ωB97X-D3(BJ) run on gaseous ScEt2(OH)⁻, doublet, rearranged, anion of: diethyl(hydroxo)scandium finished: minimum Sc-C distance = 2.252 Å, scandium–oxygen distance = 1.923 Å